GaSc₂Cu₃O₆ [P6₃22, no. 182] was studied in r2SCAN meta-GGA, where its B0 equals 156 GPa. Y2Hf3 [Cmcm] was studied in r2SCAN meta-GGA, where its B0 equals 60 GPa.